formula & symmetry & system & functional & result & experimental value \\
\hline
Sr4In3Ge & Pmm2 & - & DFT-r2SCAN & mass density 4.65 g/cm3; energy relative to competing phases 22 meV/atom; cohesive energy (E_coh) 2.88 eV per atom; DOS at EF 0.27 per eV per atom & - \\
Fe5Pd7 & P4/mmm & - & DFT-r2SCAN & mass density 10.17 g/cm3; energy relative to competing phases 10 meV/atom; cohesive energy (E_coh) 4.47 eV per atom; DOS at EF 0.62 per eV per atom & - \\
W3Ge4 & I4/mmm & - & DFT-r2SCAN & mass density 13.20 g/cm3; energy relative to competing phases 120 meV/atom; cohesive energy (E_coh) 5.51 eV per atom; DOS at EF 0.19 per eV per atom & - \\
AgAsO2 & C2 & - & DFT-r2SCAN & mass density 5.35 g/cm3; energy relative to competing phases 53 meV/atom; cohesive energy (E_coh) 3.74 eV per atom & - \\
Zr4Os & I4/m & - & DFT-r2SCAN & mass density 8.84 g/cm3; energy relative to competing phases 6 meV/atom; cohesive energy (E_coh) 6.40 eV per atom; DOS at EF 1.07 per eV per atom & - \\
TlLaTe2 & R-3m & - & r²SCAN+rVV10 & mass density 6.65 g/cm3; energy relative to competing phases -2 meV/atom; cohesive energy (E_coh) 4.22 eV per atom & - \\
Cu2MgSiSe4 & Pmn21 & - & DFT-r2SCAN & mass density 4.68 g/cm3; energy relative to competing phases 14 meV/atom; cohesive energy (E_coh) 3.68 eV per atom & density 4.676 g/cm³ (orthorhombic, single crystal, calculated from X-ray cell) \\
WO3 & P21/c & - & DFT-r2SCAN & mass density 7.25 g/cm3; energy relative to competing phases -60 meV/atom; cohesive energy (E_coh) 6.42 eV per atom & WO3 (triclinic, P-1): density 7.16 g/cm³, cohesive energy 6.3084 eV per atom (0 K) \\
ErMgPd & P-62m & - & DFT-r2SCAN & mass density 7.86 g/cm3; energy relative to competing phases -16 meV/atom; DOS at EF 0.73 per eV per atom & - \\
Ag3AsSe4 & Pmn21 & spin-unpolarized & r²SCAN+rVV10 & mass density 6.02 g/cm3; cohesive energy (E_coh) 3.00 eV per atom & - \\
double perovskite strontium copper tellurate & - & - & DFT-r2SCAN & mass density 6.13 g/cm3; energy relative to competing phases -3 meV/atom; cohesive energy (E_coh) 4.70 eV per atom & - \\
Ba5La3Te8 & R-3m & - & r²SCAN+rVV10 & mass density 5.68 g/cm3; energy relative to competing phases 33 meV/atom; cohesive energy (E_coh) 4.72 eV per atom; DOS at EF 0.44 per eV per atom & - \\